{"formula": "monoclinic Sr₂Sn₄Te₅S", "sg": "C2/m, monoclinic", "xc": "DFT (r2SCAN)", "average volume per atom [Å3/atom]": 32.9}